Calculated properties

| crystal | system | method | remark | result |
|---|---|---|---|---|
| amorphous phase of InGaZnO4 (270 K/ps quench) | In atom (bonded to 5 O; 3.48 Å from the defect) at an O vacancy holding one H (charge +1; as H on metal; the missing O was bonded to 2 In and 2 Zn; nearest metals Zn at 2.0 Å, Zn at 2.0 Å, In at 2.1 Å, Zn at 3.2 Å and Ga at 3.3 Å) | LAK on r2SCAN geometries | such values missed their lab check, which had only other elements; a learned potential made the glass; includes a lasting rearrangement of the glass | quadrupole coupling C_Q of ¹¹⁵In -190 MHz |
| amorphous In-Ga-Zn-O (In:Ga:Zn = 4:2:3) | In atom (bonded to 5 O and 1 H; to 6 O without the defect; 1.90 Å from the defect) at an O vacancy holding one H (charge +1; as H on metal; the missing O was bonded to 3 In and 1 Zn; nearest metals In at 2.1 Å, In at 2.3 Å, Zn at 2.4 Å, In at 2.7 Å and Zn at 3.1 Å) | r²SCAN | such values missed their lab check, which had only other elements; a learned potential made the glass | quadrupole coupling C_Q of ¹¹⁵In -114 MHz; field-gradient asymmetry η 0.76 |
| amorphous InGaO_x (In/Ga = 3/1) | In atom (bonded to 6 O; 2.63 Å from the defect) at interstitial H (charge +1; as a hydroxyl; nearest metals Ga at 2.4 Å, In at 2.5 Å, Ga at 2.5 Å, In at 2.5 Å and In at 2.6 Å) | LAK on r2SCAN geometries | such values missed their lab check, which had only other elements; a learned potential made the glass; the structure isn't a minimum in HSE06 | quadrupole coupling C_Q of ¹¹⁵In 267 MHz |
| amorphous In-Ga-Zn oxide (In:Ga:Zn = 2:1:1) | In atom (bonded to 5 O; 2.50 Å from the defect) at interstitial H (charge -1; as H on metal; nearest metals Zn at 1.7 Å, Zn at 1.7 Å, In at 2.5 Å, Ga at 3.0 Å and Zn at 3.2 Å) | r²SCAN | such values missed their lab check, which had only other elements; a learned potential made the glass; usually not the lowest form at this charge | quadrupole coupling C_Q of ¹¹⁵In 159 MHz; field-gradient asymmetry η 0.05 |